Simulation summary

[G0W0 from r2SCAN + r2SCAN relaxation energies] YAG (Y3Al5O12) (Ia-3d), interstitial Ag (remark: a lower state may be missing; less sure for a partly filled d or f shell; the host's gap may be too narrow; not converged with the cell's size; not checked against measurements): (+2/+1) defect level above the top of the valence band = 1.62 eV
[HISS] tetragonal SrTiO₃ (I4/mcm, no. 140), Cd-for-Ti substitution (Cd_Ti), net magnetization 0 μB (q = 0), 1 μB (q = -1) (remark: one charge is never the lowest (negative U); depends on the cell's size; may include a distortion of the host itself; this method missed its lab check): (0/−1) defect level above the top of the valence band = 1.81 eV, (0/−1) defect level below the bottom of the conduction band = 2.25 eV